DFT results

Crystal, Space group, Case, Functional, Remark, Result
orthorhombic TaRb₃Se₂Po₂, Fmm2, -, PBEsol+SOC, doubtful: it includes the strain energy of another functional's geometry, formation energy -0.74 eV/atom
orthorhombic PbCsBr₃, Pnma, "ε_[100] = +2.4%, uniaxial", GGA-PBEsol, -, lowest optical phonon at the zone centre (negative if imaginary) 18.29 cm⁻¹; mean electronic relative permittivity 4.047; long-wavelength refractive index (mean over directions) 2.012
tetragonal CuBa₂O₂F₂, I4/mmm, -, GGA-PBEsol, without LO-TO splitting, highest zone-center phonon 541 cm-1
tetragonal Ag₄Sc₃Y, P4/mmm, -, GGA-PBEsol, without LO-TO splitting, highest zone-center phonon 212 cm-1
orthorhombic CaCO₃, Imm2, -, BEEF-vdW, -, calculated band gap 4.87 eV
Ge4SnSi2C, Pm, -, MACE-MPA-0 (machine-learned potential), doubtful: it relaxed to a cell whose proportions differ from the given one's by over 8%, volume 20.3 Å³/atom
monoclinic KRbSb₂S₄, C2, +0.8% (001) biaxial strain, r2SCAN meta-GGA, without LO-TO splitting, highest zone-center phonon 338 cm-1
orthorhombic SnCa₂S₄, Pbam, -, r2SCAN meta-GGA, -, formation energy -1.62 eV/atom